Simulation summary

| Formula | Space group | Theory | Result |
|---|---|---|---|
| ThFe4P12 | Im-3 | r²SCAN, of the electrons alone | refractive index n 4.432; birefringence magnitude 0.000 |
| PaIr2BeSi | I4mm | DFT-r2SCAN | volume per atom 16 A^3/atom |